Simulation summary

1. the gas-phase dissociation SnH(NH2)3 → SnH(NH2)2 + NH2: CCSD(T)//ωB97X-D3(BJ) (remark: not checked against measurements) BDE(0 K) 3.22 eV
2. rock-salt LaTe in Fm-3m, r2SCAN structure: PBEsol + Boltzmann transport with a constant mean free path (remark: the same calculation in r2SCAN missed its lab check; without dispersion, so weakly bound layers or chains may lie too far apart) low-field ordinary Hall constant at 295 K (positive if hole-like) -3.28 ×10⁻¹⁰ m³/C
3. the transition state of the gas-phase ligand exchange TaBr5 + SiH2Cl2 → TaBr4Cl + SiH2BrCl, singlet path: ωB97X-D3(BJ) modulus of the imaginary frequency ω‡ 142 cm⁻¹, net charge of the first reactant fragment from Hirshfeld population analysis 0.02 e
4. B in place of one Rh atom 4.3 Å below the Al/Rh-terminated RhAl(110) surface: rev-vdW-DF2 (remark: this method missed its lab check on pure metals) B-on-Rh defect formation energy E_f (chemical potentials: gas-phase BH3 − 3/2 H2 for B, elemental solid for Rh) 3.40 eV
5. OH-covered Cu2O(100) (5.6 bridging OH per nm²), a model for native Cu oxide, reaction O-H* + Mo(NtBu)2(NMe2)2 → O-Mo(NtBu)2(NMe2)* + HNMe2 (Mo(NtBu)2(NMe2)2 = bis(tert-butylimido)bis(dimethylamido)molybdenum), 1.43 nm² cell: r2SCAN+rVV10 dTS(H–N) of the bond formed in the reaction 1.45 Å, dTS(Mo–O) of the bond formed in the reaction 2.41 Å, dTS(O–H) of the bond cleaved in the reaction 1.09 Å, dTS(Mo–N) of the bond cleaved in the reaction 2.12 Å, lower bound for the imaginary normal-mode frequency of the first-order saddle point 110 cm⁻¹, ZPE correction to the transition-state energy, relative to the separated reactants 0.02 eV
6. low-density a-InGaZnO4 model with ρ = 5.24 g·cm⁻³, O atom (bonded to 2 In and 2 Ga; to 1 In and 2 Ga without the defect; 2.41 Å from the defect) at interstitial H (charge -1; as H on metal; nearest metals Ga at 1.6 Å, Ga at 1.8 Å, Ga at 2.6 Å, Zn at 2.7 Å and Zn at 3.4 Å): LAK on r2SCAN geometries (remark: such values missed their lab check; a learned potential made the glass; usually not the lowest form at this charge) ¹⁷O quadrupole coupling constant (C_Q) -1.73 MHz
7. rhenium at the coincidence-lattice interface of molybdenum (110) with the titanium-terminated (111) face of TiN, one solute atom per 0.98 nm², matched at 14:13 surface cells, rotated by 0.8°, TiN strained by 0.2% and -2.7%: r²SCAN (remark: not checked against measurements; an idealized interface, with no sites tried inside the TiN) segregation energy at the most stable site, relative to a substitutional site in bulk Mo (negative = favorable segregation) -0.32 eV
8. polar o-HfO2 with 12.5% of the cations replaced by Bi and 3.12% of the O sites left vacant as compensation, stress-free, one quasi-random Hf28Bi4O62 cell: LDA (remark: not checked against measurements) BH 175 GPa, arithmetic mean of the Voigt and Reuss shear moduli 82 GPa